First-principles data

formula; symmetry; functional; result
K2Yb2BiAs; P4mm; r²SCAN+rVV10; "ab-plane effective electron mass 0.81 mₑ; electron effective mass along [001] 0.63 mₑ"
Ce2 Li3 S6 U1; C2/m, #12; DFT-r2SCAN; energy separation to the next valence band of the same spin 0.00 eV